Simulation summary

harmonic transition-state theory on RPBE//rev-vdW-DF2 predicts that the dissociation of BHN(C(CH3)(NCH(CH3)2))(CH(CH3)2)* into BN(C(CH3)(NCH(CH3)2))(CH(CH3)2)* and H* on the Cu(111) surface has a log10 of the forward rate constant in s⁻¹ (200 °C) of 11.2, a log10 of the forward rate constant in s⁻¹ (300 °C) of 11.6, a log10 of the forward rate constant in s⁻¹ (400 °C) of 11.9 and a log10 of the backward rate constant in s⁻¹ (300 °C, per site at unit coverages) of 10.0.